{"formula": "melt-quenched amorphous InGaZnO₄ (quench rate 270 K/ps)", "case": "O atom (bonded to 1 Ga and 2 Zn at 1.89 to 1.96 Å), non-defective cell, melt-quench realization 6", "xc": "LAK on r2SCAN geometries", "remark": "such values missed their lab check; a learned potential made the glass", "¹⁷O quadrupolar coupling constant C_Q [MHz]": 5.10}